We ran r2SCAN on InAuAg2 [I4/mmm, tetragonal] and found that its real part ε1 of the complex permittivity for 633 nm light is -22 and its imaginary part of the dielectric function at 633 nm is 16. We ran r2SCAN on SnAu3Mg4 [R-3m, rhombohedral] and found that its real part ε1 of the complex permittivity for 633 nm light is -30 and its imaginary part of the dielectric function at 633 nm is 12. When CuPtSrSb2 [P4/nmm, tetragonal] is calculated with r2SCAN, the real part ε1 of the complex permittivity for 633 nm light is 0.07 and the imaginary part of the dielectric function at 633 nm is 7.6. When Zn2PdNi [P4/mmm, tetragonal] is calculated with r2SCAN, the real part ε1 of the complex permittivity for 633 nm light is -7.1 and the imaginary part of the dielectric function at 633 nm is 15. When Mg3Sr2 [Fdd2, orthorhombic] is calculated with r2SCAN, the real part ε1 of the complex permittivity for 633 nm light is -11 and the imaginary part of the dielectric function at 633 nm is 5.6. We ran r2SCAN on Hf2ScCa3P6 [C2/m, monoclinic] and found that its real part ε1 of the complex permittivity for 633 nm light is 6.0 and its imaginary part of the dielectric function at 633 nm is 11. We ran r2SCAN on Ni3Zn2Sn2 [R3m] and found that its real part ε1 of the complex permittivity for 633 nm light is -1.6 and its imaginary part of the dielectric function at 633 nm is 11. We ran r2SCAN+rVV10 on Ti2IrSe6 [C2/m] and found that its real part ε1 of the complex permittivity for 633 nm light is 10 and its imaginary part of the dielectric function at 633 nm is 7.8.